| compound | space group | case | theory | remark | result | measured |
|---|---|---|---|---|---|---|
| Ag1 Ga1 Y2 | P4/mmm, no. 123 | in the unit cell of Y2CuGa | HISS | - | DOS near E_F (about ±0.2 eV) 0.459 states/eV per atom; mean Fermi velocity ⟨v_F⟩ 5.135 10⁵ m/s | - |
| Al1 Ga1 Sc1 | P-6m2, no. 187 | - | PET-OMAD-S (machine-learned potential) | - | bulk modulus B 86 GPa | - |
| ScAs3Se4Te2 | Cm | - | mTASK | - | orientationally averaged effective hole mass (harmonic average) 0.388 m_e | - |
| Bi2 Ge2 O7 | C2/m, no. 12 | external pressure of 12 GPa | r²SCAN | - | total (electronic + ionic) dielectric constant 21.7 | - |
| VMnGa | I4mm | -1.5% uniaxial strain along [001] | HSE | without LO-TO splitting | ω_max(Γ) 401 cm⁻¹ | - |
| Mg4Rh3Cu | R-3m | - | r²SCAN | - | DOS near E_F (about ±0.2 eV) 0.347 states/eV per atom | - |
| Be1 Na1 Sb1 | P-6m2, no. 187 | - | HSE | - | theoretical lowest direct band-gap energy E_dir 2.005 eV; orientationally averaged effective hole mass (harmonic average) 0.382 m_e | - |
| α-quartz SiO2 | P3221, no. 154 | +1.5% axial strain in the [0001] direction | GGA-PBEsol | - | min. optical phonon freq. at Γ (imag. as negative) 118.0 cm⁻¹; average lattice thermal conductivity at 300 K 4.676 W/(m K); lattice thermal conductivity perpendicular to the c axis at 300 K 3.725 W/(m K); lattice thermal conductivity parallel to c (300 K) 6.576 W/(m K); isotopically pure lattice thermal conductivity κ_pure at 300 K, averaged over x, y and z 4.685 W/(m K) | unstrained SiO2 (quartz, P3121): thermal conductivity 7.69 W/(m K), thermal conductivity 13 W/(m K) (single crystal, along c, approximate value); unstrained SiO2 (α-quartz, P3121): thermal conductivity 6.5 W/(m K) (single crystal, in the basal plane) |
| Ta3WMo2 | P4/mmm | - | vdW-DF3-opt1 | - | formation enthalpy -0.17 eV atom⁻¹ | - |
| C1 Sn1 | P3m1, no. 156 | (0001) in-plane biaxial strain of +1.6% | r²SCAN | doubtful | total (electronic + ionic) dielectric constant 13.7 | - |
| Al3 In1 S2 Si2 | C2, no. 5 | - | r²SCAN | - | cell volume per atom 22.9 Å³ per atom | - |
| Sr2CuInO3S | P4/nmm | +1.6% biaxial strain in the (001) plane | r²SCAN | without LO-TO splitting | ω_max(Γ) 616 cm⁻¹ | - |
| Cr1 Hf2 V3 | R-3m, no. 166 | - | r²SCAN | - | min. optical phonon freq. at Γ (imag. as negative) 138.8 cm⁻¹ | - |
| Ag1 Au1 In1 Y1 | F-43m, no. 216 | - | GGA-PBEsol | - | cell volume per atom 20.3 Å³ per atom | - |
| B4 Ca1 Ti1 | P6/mmm, no. 191 | - | SevenNet-0 (machine-learned potential) | - | cell volume per atom 10.2 Å³ per atom | - |
| F1 La1 Se1 | R-3m, no. 166 | - | GGA-PBEsol | - | cell volume per atom 24.4 Å³ per atom | - |